Computed values

We ran r²SCAN ΔSCF on an In atom (neighbours O at 2.06, 2.16, 2.19 and 2.25 Å; H at 1.76 Å; nearest metal Zn at 3.12 Å; 1.76 Å from the defect) at interstitial H (charge -1; as H on metal; nearest metals In at 1.8 Å, In at 2.8 Å, Zn at 2.9 Å, Ga at 3.2 Å and In at 3.2 Å) in a-InGaZnO (In:Ga:Zn = 10:1:1) (remark: not checked against measurements; a learned potential made the glass; usually not the lowest form at this charge; includes a lasting rearrangement of the glass; without the cell's charged background, about 0.2 eV higher per unit of positive charge) and found that its core-level In 3d binding-energy shift (relative to its element's mean in the defect-free film) is 0.05 eV. We ran hybrid DFT (HSE06) on interstitial Co in zinc-blende SiGe (F-43m) (an ordered alloy, charge 0, spin 3/2, about Td symmetry, nucleus: Si with 4 Ge at 2.40 Å, 9.9 Å from the atom with the most spin, mean of 12 alike) and found that its net spin on the atom (in its Voronoi cell) is 0.006 electrons and its net p spin on the atom (in its PAW sphere) is 0.001 electrons. We ran r²SCAN-D4//ωB97X-D3(BJ) on the gas-phase dissociation Se(tBu)2 → Se(tBu) + tBu (remark: not checked against measurements) and found that its bond dissociation energy at 0 K is 2.10 eV. When a single Mo adatom on Al(111) with Sn in a quarter of its top layer is calculated with transition-state theory on RPBE (remark: not checked against measurements; the adatom is metastable, as it's lower once it enters or rearranges the surface; the adatom is partly embedded, or the surface buckles under it; the added element's arrangement is assumed; the prefactor is assumed, and may be tenfold off), the rate per path of exchange with a surface atom (25 °C) is 150000 s⁻¹, the rate per path of exchange with a surface atom (100 °C) is 6.5e+06 s⁻¹, the rate per path of exchange with a surface atom (250 °C) is 5e+08 s⁻¹ and the rate per path of exchange with a surface atom (400 °C) is 6e+09 s⁻¹. We ran hybrid DFT (HSE06) on the (Si_Al + N_O) complex in θ-aluminum oxide (C2/m) (charge +1, spin 1/2, on the Al site with 4 O at a mean 1.77 Å and the O site with 3 Al at a mean 1.79 Å, about C1 symmetry, nucleus: O with 3 Al at 1.76 to 1.86 Å, 2.89 Å from the atom with the most spin) and found that its principal ¹⁷O hyperfine value (smallest in size) is 1.02 MHz, its principal ¹⁷O hyperfine value (middle in size) is 1.05 MHz, its principal ¹⁷O hyperfine value (largest in size) is -10.8 MHz and its core-polarization part of the isotropic ¹⁷O hyperfine coupling is 3.00 MHz. When a Ta atom (in C8H24N4Ta; bonded to 4 N, and to O of the surface) of the adsorbed product of the step O-H* + Ta(NMe2)5 → O-Ta(NMe2)4* + HNMe2 on hydroxylated (111)-oriented slab of bixbyite In2O3 with 3.4 bridged OH groups per nm² (coverage = 0.56/nm2) is calculated with r²SCAN ΔSCF on r²SCAN+rVV10 geometries (remark: not checked against measurements; the product may have lower forms; less sure for a transition metal in a compound), the core-level Ta 4f7/2 binding-energy shift (relative to Ta bonded to 5 N in gaseous Ta(NMe2)5) is -0.01 eV, the initial-state part of the Ta 4f7/2 shift (relative to Ta bonded to 5 N in gaseous Ta(NMe2)5) is 0.62 eV and the final-state (screening) part of the Ta 4f7/2 shift (relative to Ta bonded to 5 N in gaseous Ta(NMe2)5) is -0.63 eV. When a 3-layer stack of α-In2Se3-type In2S3 (fourfold side up) in AcBbA BaCcB CbAaC stacking (sites labeled bottom to top, uppercase for anions and lowercase for cations) is calculated with rev-vdW-DF2 (remark: not checked against measurements; rough, as the gap is nearly or fully closed; a negative gap means that bands overlap), the computed band gap is -0.05 eV. We ran ωB97M-V/SMD//B3LYP-D4 on Si-O bond breaking by OH⁻ in the water-solvated Si(CH3)(OH)2-OSiH3 cluster model of a low-permittivity organosilicate (+1 explicit H2O, [etchant] = 1 M, associative route) (remark: this method missed its lab check; the change with temperature is unreliable; with so few waters the barrier may be far off) and found that its Gibbs energy barrier at 80 °C (largest rise from the reactants or any minimum reached first) is 54.1 kJ/mol and its log10 of the Eyring rate per bond in s⁻¹ (80 °C, 1 mol/L of etchant) is 4.9. We ran G0W0@ωB97X-D3(BJ)//ωB97X-D3(BJ) on gaseous Ru(vtms)(CO)4 (name: tetracarbonyl(vinyltrimethylsilane)ruthenium) (remark: not checked against measurements) and found that its binding energy of occupied level 7 (counted from the highest, with levels of like energy grouped) is 11.0 eV, its binding energy of occupied level 8 (counted from the highest, with levels of like energy grouped) is 13.6 eV, its binding energy of occupied level 9 (counted from the highest, with levels of like energy grouped) is 14.1 eV, its binding energy of occupied level 10 (counted from the highest, with levels of like energy grouped) is 14.2 eV, its binding energy of occupied level 11 (counted from the highest, with levels of like energy grouped) is 14.3 eV and its binding energy of occupied level 12 (counted from the highest, with levels of like energy grouped) is 14.5 eV. When an added F atom (bonded to 1 H at 0.94 Å; 2.2 Å into the amorphous SiO2 from the interface at the Si face (0001) of 4H-SiC) at a regular C-C bond with added 2 F (charge +1; spin moment 1 μB; 0.1 Å into the 4H-SiC from the interface at the Si face (0001) of 4H-SiC) in a stack of SiO2/4H-SiC stack with (0001) and (000-1) interfaces (model 4) is calculated with hybrid DFT (HSE06) (remark: one small model of the interface; the passivant doesn't stay bonded at the defect; a bond of the stack has broken; the named bond stays whole, and another breaks), the intrinsic-atomic-orbital (IAO) charge of F (ground state) is -0.50 e. When a near-interfacial germanium vacancy in a SiO2/Si0.75Ge0.25 heterostructure ((110) orientation, Si0.75Ge0.25 strained to match Si) (d = 6.8 Å into Si0.75Ge0.25, interface 1, 1 Ge + 3 Si neighbours bonded to the site, E_F at VBM of Si0.75Ge0.25, Ge reference) is calculated with DFT (r2SCAN) (remark: one site in one model; the defect moves or rebonds away from this site; not checked against measurements), the formation energy (charge -3) is 5.18 eV. When a parallel-plate capacitor of wurtzite-type AlN(0001) with both Ag(001) plates grounded (8-cation-layer monodomain film, abrupt interfaces, face-centered cubic silver strained to match, polarization pointing from the first layer to the last) is calculated with r²SCAN+rVV10 (remark: not checked against measurements; the electrode is strained by up to 7.0%; an electrode reconstructed), the out-of-plane polar cation-anion offset in cation plane 1 is 0.53 Å, the out-of-plane polar cation-anion offset in cation plane 2 is 0.56 Å, the out-of-plane polar cation-anion offset in cation plane 3 is 0.56 Å, the out-of-plane polar cation-anion offset in cation plane 4 is 0.56 Å, the out-of-plane polar cation-anion offset in cation plane 5 is 0.56 Å and the out-of-plane polar cation-anion offset in cation plane 6 is 0.56 Å. When an O atom (of a hydroxyl; neighbours Ga at 1.88 Å (which has 4 O), In at 2.12 Å (6 O); H at 0.994 Å; 0.99 Å from the defect) at interstitial H (charge +1; as a hydroxyl; nearest metals Ga at 2.5 Å, In at 2.7 Å, In at 2.7 Å, Ga at 2.8 Å and In at 3.1 Å) in indium gallium oxide (amorphous, 1 In per 1 Ga) is calculated with LAK on r²SCAN geometries (remark: such values missed their lab check; a learned potential made the glass), the quadrupole coupling C_Q of ¹⁷O is 5.81 MHz and the field-gradient asymmetry η is 0.87. We ran optB88-vdW//rev-vdW-DF2 on Ir(hfac)(CO)2 adsorbed on Ir(211) precovered with 2.2 Si per nm² (1.82 nm² cell, hfac: hexafluoroacetylacetonate) (remark: the same calculation in rev-vdW-DF2 missed its lab check on clean surfaces; an adsorbed state may be short-lived; it binds differently on the clean surface) and found that its change in adsorption energy from the clean surface (positive if weaker) is 0.72 eV. When the band of the antisymmetric Al-N stretch of N bonded to three Al and Si (mixed with the Si-C stretch of CH3 bonded to Al and Si; the lower in wavenumber of 2 such; one mode per cell) at the reacting site after the step SiMe3(NMe2) → SiMe3* + NMe2* on bare AlN(10-10) surface with no adsorbates (lateral cell size 0.9 nm²) is calculated with rev-vdW-DF2 (remark: not checked against measurements; the product may have lower forms), the infrared intensity (per cell, field normal to the surface) is 1.4 km/mol. When Ru_Ti in tetragonal STO (I4/mcm) (spin magnetic moments of 2 and 1 μB in charge states 0 and -1, respectively) is calculated with hybrid DFT (HSE06) (remark: depends on the cell's size; may include a distortion of the host itself), the mass-weighted displacement ΔQ between the charge states (0/-1) is 1.41 amu^½ Å and the largest displacement of an atom between the charge states (0/-1) is 0.10 Å. We ran LDA on r²SCAN+rVV10 geometries on an unsupported (0001) film of hexagonal (P-3m1) La2O3, 6 cation layers thick (indexed on a 3.9 × 3.9 × 6.1 Å cell, 2×2 cell, bare, 1 Sc for La per 53 Å² cell, dopants in the middle layers) (remark: not checked against measurements) and found that its solution energy (taking up bixbyite Sc2O3 and giving off hexagonal La2O3) is 1.098 eV per Sc and its magnitude of the change on doping in the vacuum-level step is 0.45 eV. When Ni on Al's site in Al8SbAs7 (F-43m) (an ordered alloy, on the 16e site with 3 As + 1 Sb neighbours at a mean 2.49 Å) is calculated with r²SCAN with HSE06 band edges (remark: this method missed its lab check on levels), the zero phonon line (electron capture at charge 0) is 0.90 eV, the relaxation energy (electron capture at charge 0) is 0.15 eV, the mean phonon energy (electron capture at charge 0) is 36 meV, the lower bound on the Huang Rhys factor (electron capture at charge 0) is 4.1, the classical barrier to nonradiative capture (electron capture at charge 0) is 0.97 eV and the emission width at 300 K (electron capture at charge 0) is 0.22 eV. When perovskite BaZrO3 with 1 Zn for Zr and 2 La for Ba in 8 formula units (lowest arrangement found, stress-free, space group P1, pseudocubic axes a ≤ b ≤ c, single domain at 0 K and fixed strain) is calculated with r²SCAN+rVV10 with PBEsol's Born charges and ε∞ (remark: this method missed its lab check; the cell is polar, so this may be a frozen ferroelectric's response), the lowest principal static permittivity is 38.1, the middle principal static permittivity is 39.7 and the highest principal static permittivity is 49.5. When an ordered monolayer of the phosphonic acid C4H11O3P (R-PO(OH)2 → RPO3H* + ½ H2, R = butyl) on bare (100)-oriented ZrN surface (molecular coverage 4.77 nm⁻², 1 per periodic cell) is calculated with rev-vdW-DF2 (remark: this kind of calculation missed its lab check), the monolayer thickness (from the uncoated surface's top atom to the molecules', not counting H) is 7.9 Å. When the oxygen vacancy near the interface between Al2O3 and In-terminated InAs(001) (4.5 Å into the amorphous Al2O3 from interface 2, the lower cation-terminated (001) face of InAs against Al2O3, at a site bonded to 3 Al) is calculated with DFT (r2SCAN) (remark: one site in one model; includes a wider rearrangement of the stack; a nearby site is lower; a lower state of another sort isn't counted; a lower structure may be missing; the same calculation in HSE06 missed its lab check), the effective correlation energy U (charge +1) is -2.21 eV. We ran DFT-PBEsol on the band of the wag of NH2 bonded to Hf and Si (mixed with the twist of NH2 bonded to Hf and Si; the higher in wavenumber of 2 such; one mode per cell) at the reacting site before the step N-HfCl(NH2)2* + NH3 → N-Hf(NH2)3* + HCl (earlier: HfCl4 binds at N-H and loses Cl as HCl, then NH3 replaces the grafted group's Cl with NH2, releasing HCl (twice)) on NH2/NH-terminated β-Si3N4(0001) (6.0 NH2 nm⁻², 6.0 NH nm⁻²) (lateral cell size 1.5 nm²) (remark: not checked against measurements; rough, from few k-points) and found that its infrared intensity (per cell, summed over both in-plane directions) is 320 km/mol. When La on Hf's site next to N on O's site in HfO2 (Pca21) (in its lowest form at each charge) is calculated with DFT (r2SCAN) (remark: not checked against measurements), the relaxation volume (charge 0) is 14.5 Å³, the slope of the formation energy with tensile biaxial strain in the (001) plane (charge 0) is -195 meV/% and the slope of the formation energy with tensile strain under uniaxial stress along [100] (charge 0) is -97 meV/%. We ran PBEsol on r²SCAN geometries on Ca on Hf's site in HfB2 (P6/mmm) (remark: not checked against measurements; may not be converged with the cell's size) and found that its solution energy (against bulk Ca and bulk Hf) is 2.56 eV.